compound	symmetry	functional	remark	ΔE_mix vs. Pmmm Ta₄Mo₃Ir and Pmmm Ta₄Re₃Ir [meV atom⁻¹]
Ta₄ReMo₂Ir	#47	PET-OMAD-S (machine-learned potential)	doubtful: the cell and its end members may not have kept one structure	-32.25
Ta₄Re₂MoIr	#47	PBEsol	doubtful: the cell and its end members may not have kept one structure	-17.06